According to r2SCAN, Y5Co2Te2 in Cmcm, orthorhombic has a calculated density of 5.98 g/cm^3, an energy above the convex hull of competing phases of -8 meV/atom, an atomization energy per atom of 4.62 eV atom⁻¹ and a total density of states (TDOS) at E_F of 0.66 per eV per atom. According to r2SCAN, kesterite Cu2BeSnS4 has a calculated density of 4.33 g/cm^3, an energy above the convex hull of competing phases of 16 meV/atom and an atomization energy per atom of 3.94 eV atom⁻¹. According to r2SCAN, LiDyO2 in P21/c has a calculated density of 6.47 g/cm^3 and an energy above the convex hull of competing phases of 13 meV/atom. According to r2SCAN, TbPdGe in Imm2, orthorhombic has a calculated density of 9.59 g/cm^3, an energy above the convex hull of competing phases of 6 meV/atom and a total density of states (TDOS) at E_F of 0.37 per eV per atom. At the r2SCAN level, Mo11CoSi24 in P1, triclinic shows a calculated density of 6.24 g/cm^3, an energy above the convex hull of competing phases of 92 meV/atom and an atomization energy per atom of 5.34 eV atom⁻¹. According to r2SCAN, NaY4Se5 in Immm, orthorhombic has a calculated density of 5.32 g/cm^3, an energy above the convex hull of competing phases of 2 meV/atom, an atomization energy per atom of 5.03 eV atom⁻¹ and a total density of states (TDOS) at E_F of 0.34 per eV per atom. According to r2SCAN, β-divanadium nitride has a calculated density of 6.21 g/cm^3, an energy above the convex hull of competing phases of -119 meV/atom, an atomization energy per atom of 5.80 eV atom⁻¹ and a total density of states (TDOS) at E_F of 0.51 per eV per atom. Measurements on it find a density of 5.99 g/cm³ (specific gravity). At the r2SCAN+rVV10 level, TiTaSe4 in P2/m, monoclinic shows a calculated density of 6.81 g/cm^3, an energy above the convex hull of competing phases of 3 meV/atom, an atomization energy per atom of 5.13 eV atom⁻¹ and a total density of states (TDOS) at E_F of 0.38 per eV per atom. According to r2SCAN, Ti8AlC4 in I4/m, tetragonal has a calculated density of 4.36 g/cm^3, an energy above the convex hull of competing phases of 34 meV/atom, an atomization energy per atom of 6.25 eV atom⁻¹ and a total density of states (TDOS) at E_F of 0.59 per eV per atom. At the r2SCAN+rVV10 level, La3GeTe2 in Immm, orthorhombic shows a calculated density of 6.27 g/cm^3, an energy above the convex hull of competing phases of 14 meV/atom, an atomization energy per atom of 5.27 eV atom⁻¹ and a total density of states (TDOS) at E_F of 0.36 per eV per atom. According to r2SCAN+rVV10, V2Se in P4/nmm has a calculated density of 6.30 g/cm^3, an energy above the convex hull of competing phases of 172 meV/atom, an atomization energy per atom of 4.73 eV atom⁻¹ and a total density of states (TDOS) at E_F of 0.51 per eV per atom. According to r2SCAN, Ni27CdSi26 in Pm-3m, cubic has a calculated density of 6.74 g/cm^3, an atomization energy per atom of 4.83 eV atom⁻¹ and a total density of states (TDOS) at E_F of 0.235 per eV per atom. At the PBEsol level, Mg2Ir5SiB2 in P4/mbm shows a calculated density of 14.05 g/cm^3, an energy above the convex hull of competing phases of -93 meV/atom and a total density of states (TDOS) at E_F of 0.12 per eV per atom. At the MS2 level, ScNbNi6 in P63/mmc shows a calculated density of 8.47 g/cm^3 and a total density of states (TDOS) at E_F of 0.24 per eV per atom. At the r2SCAN level, AlB2-type HfB2 in P6/mmm (no spin) shows a calculated density of 11.21 g/cm^3, an atomization energy per atom of 7.32 eV atom⁻¹ and a total density of states (TDOS) at E_F of 0.088 per eV per atom. Experiment gives HfB2 (hexagonal, P6/mmm) a density of 11.19 g/cm³ (theoretical density) and a cohesive energy of 7.24 eV per atom (atomization energy from thermochemical data at 298 K). According to r2SCAN, BaCdO2 in Pnma, orthorhombic has a calculated density of 6.91 g/cm^3, an energy above the convex hull of competing phases of -23 meV/atom and an atomization energy per atom of 4.24 eV atom⁻¹.